Simulation summary

At the r2SCAN+rVV10 level, a 2-atom In cluster on a free monolayer of MoS2, with one top S in 16 missing (lowest flat-lying form) (remark: the flat form isn't level) shows a d_min(In-In) in the cluster of 3.08 angstrom, a shortest interatomic distance to S in the surface of 2.94 angstrom, a sum of the Bader charges of the cluster atoms of 0.89 e, a net spin magnetization of the cluster by Hirshfeld partitioning of 0.2 μB and a cluster–support adhesion energy, E_adh (gas-phase cluster fixed in the adsorbed geometry as reference, positive for binding) of 3.53 eV. At the r2SCAN+rVV10 level, a 5-atom In cluster on α-cristobalite SiO2(101) with 4.9 F per nm² (lowest heaped or upright form) shows a d_min(In-In) in the cluster of 2.81 angstrom, a shortest interatomic distance to F in the surface of 3.02 angstrom, a sum of the Bader charges of the cluster atoms of 0.15 e, a net spin magnetization of the cluster by Hirshfeld partitioning of 1.0 μB and a cluster–support adhesion energy, E_adh (gas-phase cluster fixed in the adsorbed geometry as reference, positive for binding) of 0.53 eV. According to r2SCAN+rVV10, a 3-atom In cluster on single-layer hexagonal BN (lowest-energy 2D structure, lying flat) has a d_min(In-In) in the cluster of 2.90 angstrom, a shortest interatomic distance to N in the surface of 3.56 angstrom, a sum of the Bader charges of the cluster atoms of 0.09 e, a net spin magnetization of the cluster by Hirshfeld partitioning of 2.8 μB and a cluster–support adhesion energy, E_adh (gas-phase cluster fixed in the adsorbed geometry as reference, positive for binding) of 0.48 eV. At the r2SCAN+rVV10 level, cluster of 2 In atoms on W(110) (lowest-energy 2D structure, lying flat) shows a d_min(In-In) in the cluster of 2.97 angstrom, a shortest interatomic distance to W in the surface of 2.79 angstrom, a sum of the Bader charges of the cluster atoms of 0.11 e, a net spin magnetization of the cluster by Hirshfeld partitioning of 0.0 μB and a cluster–support adhesion energy, E_adh (gas-phase cluster fixed in the adsorbed geometry as reference, positive for binding) of 5.49 eV.